First-principles data

rhombohedral ZrGe2N4(0001) [R-3m] was studied in r2SCAN+rVV10, where its IP equals 6.66 eV.
rhombohedral RbAgCl2 [R-3m] was studied in HISS, where its calculated Eg (HISS) equals 5.56 eV and its calculated difference between the lowest direct and fundamental band gaps (E_dir − Eg) in HISS equals 0.40 eV.